1. (10-10)-oriented hexagonal ScIrSn surface (No. 189), 13.0 Å thick: hybrid DFT (HSE06) work function 4.2 eV
2. CaMgYZn, (110) surface slab, around 10 angstroms thick, outermost calcium swapped out for lithium: hybrid DFT (HSE06) (remark: doubtful: this k-mesh is coarse for a metal) work function 3.3 eV
3. (110)-oriented tetragonal HfTi4C2N3 surface (No. 107), 8.6 Å thick: DFT (PBEsol) work function 3.2 eV
4. CaMgSbI, Ag substituting for Ca in a sheet, 1 in 8: DFT (PBEsol) (remark: doubtful) work function 5.9 eV
5. (110)-oriented tetragonal Mg3Y2Sc surface (No. 123), 10.4 Å thick: DFT (r2SCAN) work function 3.7 eV
6. (001)-oriented orthorhombic ScTiNi surface (No. 62), 3.7 Å thick: r²SCAN+rVV10 work function 2.8 eV
7. (11-20)-oriented hexagonal Hf3Ti2In3 surface (No. 193), 8.2 Å thick: r²SCAN+SOC work function 4.5 eV
8. (010)-oriented monoclinic Hf2CoAu surface (No. 11), 4.2 Å thick: HSEsol work function 4.2 eV
9. (100)-oriented tetragonal BaMgPt2Al surface (No. 119), 8.6 Å thick: DFT (PBEsol) work function 3.4 eV
10. (110)-oriented CsCl-type UAs surface, 12.2 Å thick: r²SCAN+SOC work function 3.7 eV
11. (100)-oriented tetragonal LaPdNiGe2 surface (No. 129), 8.4 Å thick: hybrid DFT (HSE06) work function 3.9 eV
12. Zr3TaSe7Te (Cm), sheet, 2 layers: r²SCAN+rVV10 work function 5.1 eV